Calculated properties

aqueous [Cu(NH2OH)(OH)], linear, singlet, ligand bound by 1 amine N, protonated at O on N; ligand, in any protonation state: hydroxylamine by B3LYP-D4/C-PCM with no outer waters -> highest normal-mode frequency (harmonic) 3797 cm^-1
bare RuAl(110), surface Ru atom (bonded to 6 Al and 4 Ru, and to C and O of the adsorbate; 0.2 Å above the adsorbate-free surface's top heavy atom) beside intact adsorbed CO2, coverage 1.00 per nm² by r²SCAN ΔSCF on r²SCAN+rVV10 geometries (remark: its lab check passed, but had no case like this) -> Ru 3d5/2 core-level shift with respect to the substrate line 0.45 eV, initial-state contribution to the Ru 3d5/2 core-level shift relative to the substrate peak 0.49 eV, Ru 3d5/2 XPS shift due to final-state effects, measured from the substrate's own peak -0.04 eV